HfTaGe2 (P4/mmm) | rev-vdW-DF2 | density of electronic states g(E) within roughly 0.2 eV on either side of the Fermi level 0.508 states/eV per atom | mean Fermi velocity ⟨vF⟩ 5.050 10⁵ m/s | VRH shear modulus G 60.51 GPa | polycrystalline Young's modulus (Hill) 157.5 GPa | elastic tensor component C11 210.1 GPa | elastic tensor component C12 148.2 GPa
ReSSe, two-dimensional crystal, with the lattice vectors of WSSe | DFT (LDA) | density of electronic states g(E) within roughly 0.2 eV on either side of the Fermi level 1.039 states/eV per atom